rhombohedral SrGeF6 in R-3m, #166, (11-20) surface plane, 10.7 Å film by DFT (LDA) -> E_vac − E_CBM 3.98 eV
tetragonal Na2InGaSe4 in I-4, #82, (100) surface plane, 16.8 Å film by DFT-PBEsol -> E_vac − E_CBM 4.33 eV
beta-U2N3, (0001) surface plane, 5.7 Å film by DFT-HSE06 (remark: doubtful) -> E_vac − E_CBM 3.40 eV
Cs3NaTe4 in Immm, (010) surface, 12.9 Å film by r2SCAN+D3(BJ) -> E_vac − E_CBM 2.81 eV